Computed values

Calculations on MgMn2(BO3)2 (R3) with r2SCAN+U yield an elastic stiffness C11 of 293 GPa, an elastic stiffness C12 of 117 GPa, an elastic stiffness C13 of 64.4 GPa, an elastic stiffness C33 of 181 GPa, an elastic stiffness C44 of 36.3 GPa and an elastic stiffness C14 of -21.9 GPa.

With DFT (r2SCAN), we obtain for InTaRh<sub>2</sub> (Pmmm, No. 47) a mean imaginary dielectric constant ε₂ due to interband transitions at wavelengths of 800 to 2500 nm of 20.

With DFT (r2SCAN), we obtain for Rh<sub>4</sub>Ba<sub>2</sub>Si<sub>5</sub> (Cmcm, No. 63) a density of states at the Fermi energy of 0.18 per eV per atom.

With DFT (r2SCAN), we obtain for Os<sub>2</sub>NpU<sub>3</sub> (Cm, No. 8) a magnitude of the Np spin magnetic moment with spin-orbit coupling of 2.22 μ_B.

With r2SCAN+U, we obtain for cryolite-type sodium hexafluoromanganate(III) a mean Mn spin moment together with the spin it induces in its surroundings of 4 μ_B.

With DFT (r2SCAN), we obtain for LiSr2Pt2Al (Ibam) a magnitude of e²qQ/h at the Sr site of 11.2 MHz and a highest nuclear quadrupole resonance frequency of strontium of 1.85 MHz.

Calculations on LaRu2GeAs (I4mm) with DFT (r2SCAN) yield a d<sub>NN</sub>(Ru–As) of 2.43 Å, a d<sub>NN</sub>(Ru–Ge) of 2.44 Å and a d<sub>NN</sub>(La–As) of 3.31 Å.

With DFT (r2SCAN), we obtain for ordered Mg<sub>0.5</sub>Zn<sub>0.5</sub>Al<sub>2</sub> (Cmc2<sub>1</sub>, No. 36) a C<sub>abs</sub>/V of a small sphere in water (400–700 nm) of 3.8 μm²/μm³ and a C<sub>abs</sub>/V of a small sphere in water (700–1350 nm) of 1.2 μm²/μm³.